Calculated properties

trigonal Mn<sub>6</sub>CN<sub>2</sub> (space group P-31m, trigonal) (at 10 GPa) was studied in LDA, where its electronic DOS in a window of about ±0.2 eV centered on the Fermi energy equals 1.432 states/eV per atom, its spin polarization near the Fermi level equals 1.66 % and its largest on-site spin moment equals 0.396 μ_B.

Within PET-OMat-S (machine-learned potential), monoclinic InHfTi<sub>2</sub>N<sub>4</sub> (indium hafnium titanium nitride) (space group P2/m, monoclinic) (remark: without LO-TO splitting) is found to have a highest optical phonon frequency at Γ of 550 cm^-1.